Crystal  Space group  System  Theory  Remark  Result  experiment
Na3Cu2AuO6  C2/m  temperature: 300  r²SCAN+U  -  lattice thermal conductivity along the c axis at room temperature (BTE, r2SCAN+U) 5.15 W/(m·K)  -
BeBON  R3m  -  HSE06 hybrid DFT  -  calculated direct band gap 7.60 eV  -
Na12Sr2Ca(CN2)9  P-3m1  (11-20) surface  r2SCAN meta-GGA  may be polar  specific surface energy 0.8 J/m²  -
BaSrMgP<sub>2</sub>  Cmc2<sub>1</sub>  (130) surface plane  r²SCAN+rVV10  -  specific surface energy 0.7 J/m²  -
Ta2VRe2  P4/mmm  (110) surface  r2SCAN meta-GGA  -  specific surface energy 3.3 J/m²  -
Hg<sub>2</sub>TeF<sub>5</sub>  P4<sub>1</sub>2<sub>1</sub>2  -  r2SCAN meta-GGA  -  reflectance contrast between polarisations at 633 nm 69 points  -
CsRbCdSnTe4  I222  (110) surface  r²SCAN+rVV10  -  VBM depth below vacuum 3.4 eV  -
TiNb  Cmmm  -  r2SCAN meta-GGA  -  ρ<sub>calc</sub> 6.63 g/cm³; cohesive energy per atom 5.51 eV atom⁻¹; electronic density of states at the Fermi level N(E<sub>F</sub>) 1.483 per eV per atom  -
Ge<sub>3</sub>As<sub>4</sub>  P-43m  -  r2SCAN meta-GGA  -  V/N 23 Å^3/atom  -
VB  I41/amd  spin-orbit: if heavy  isotropic Eliashberg theory in r²SCAN  -  isotropic Migdal–Eliashberg critical temperature 0.0 K  -
SbAs<sub>3</sub>O<sub>6</sub>  P4<sub>3</sub>32  -  HSE06 hybrid DFT  -  E<sub>f</sub> -1.2 eV atom⁻¹  -
AlF<sub>3</sub>  P6<sub>3</sub>22  temperature: 300  Boltzmann equation in r²SCAN  -  mean κ<sub>lat</sub> at room temperature obtained by solving the phonon Boltzmann equation with r2SCAN force constants 23.83 W/(m·K); minimum over directions of the r2SCAN lattice thermal conductivity (LTC) at room temperature 19.7 W/(m·K); κ<sub>ph</sub> anisotropy ratio (max/min, 300 K, r2SCAN-BTE) 1.63; mean fractional phonon linewidth at room temperature from r²SCAN Boltzmann transport calculations 0.77 %; relative coherence contribution to the lattice thermal conductivity at room temperature (BTE, r2SCAN) 1.70 %  AlF3 (phase not stated): thermal conductivity 0.31 W/(m K) (cross-plane, 0.194-0.544 um film on sapphire)
Sc3CuAl7Ge  Pmmm  (010) surface  r2SCAN meta-GGA  -  specific surface energy 1.3 J/m²  -
InSnF<sub>6</sub>  R-3  -  PBEsol, harmonic  -  lowest Γ-point optical phonon frequency (PBEsol, negative if imaginary) 35 cm⁻¹; PBEsol wavenumber of the highest mode at q = 0 with no LO-TO correction 426 cm⁻¹; PBEsol frequency of the softest cell-doubling mode (negative values denote imaginary modes) -256 cm⁻¹; PBEsol frequency of the most unstable phonon mode (negative, or 0 if no mode is unstable) -256 cm⁻¹; maximum phonon frequency (PBEsol) 459 cm⁻¹  -
ZrBeB  P6<sub>3</sub>/mmc  (10-13) surface plane  r2SCAN meta-GGA  -  specific surface energy 2.7 J/m²  -
Sc2S3  C2/m  -  r2SCAN meta-GGA  -  ρ<sub>calc</sub> 2.87 g/cm³; energy above the lowest-energy combination of other phases 32 meV atom⁻¹; cohesive energy per atom 5.55 eV atom⁻¹  Sc2S3 (Fddd): cohesive energy 5.71 eV per atom (heats of formation); Sc2S3 (orthorhombic, Fddd): density 2.91 g/cm³ (298 K)
MgSc<sub>2</sub>Zr<sub>2</sub>N<sub>5</sub>  Immm  -  r2SCAN meta-GGA  -  E<sub>f</sub> -1.9 eV atom⁻¹  -
MgNi<sub>3</sub>O<sub>7</sub>  P-1  temperature: 300, mass of: Mg, mass: 6.0  Boltzmann equation in r²SCAN, with Mg's mass set to 6  -  coherence fraction κ<sub>C</sub>/(κ<sub>P</sub> + κ<sub>C</sub>) at room temperature from r2SCAN BTE calculations with one element's mass modified 1.06 %; relative weight of four-phonon processes in the scattering of heat-conducting phonons at room temperature after changing the mass of one atomic species (r2SCAN Boltzmann transport) 3.1 %; mean free path Λ<sub>50</sub> at which the normalized cumulative κ<sub>lat</sub> reaches 0.5 (r²SCAN BTE, one element's mass modified, T = 300 K) 73.3 nm; r2SCAN phonon thermal conductivity in the a direction at room temperature from Boltzmann transport theory with one element's mass artificially altered 60.33 W/(m·K); r2SCAN lattice thermal conductivity κ<sub>lat</sub> in the b direction at room temperature from the Boltzmann transport equation with one element's mass altered 64.94 W/(m·K); lattice thermal conductivity along the c axis at room temperature (BTE, r2SCAN, one element's mass modified) 21.29 W/(m·K)  -
CaV<sub>2</sub>O<sub>4</sub>  P-1  -  r²SCAN+U  -  bulk elastic modulus 122 GPa  -
Zn<sub>3</sub>Al<sub>2</sub>As<sub>4</sub>  I-42m  -  HSE06 hybrid DFT  -  E<sub>f</sub> -0.3 eV atom⁻¹  -
Co<sub>4</sub>Be<sub>17</sub>Al<sub>3</sub>  P-43m  spin-orbit: if heavy  phonons alone in r²SCAN, at 300 K  -  phonon-limited electrical resistivity at room temperature 19.64 uOhm cm; electron λ<sub>mfp</sub> (300 K, r2SCAN, any SOC correction applied) 13.9 nm  -
rock-salt LaP  Fm-3m  -  r²SCAN+rVV10  -  ρ<sub>calc</sub> 5.09 g/cm³; cohesive energy per atom 5.71 eV atom⁻¹; electronic density of states at the Fermi level N(E<sub>F</sub>) 0.016 per eV per atom  density 5.22 g/cm³, cohesive energy 1050 kJ/mol (heats of formation)
KNa<sub>2</sub>PO<sub>4</sub>  P2<sub>1</sub>/c  -  HSE06 hybrid DFT  -  calculated energy gap 6.1 eV  -
CdZnGe2As4  I-4  -  strained cells' stresses (r²SCAN)  -  longitudinal elastic stiffness given to AMSET 114 GPa  -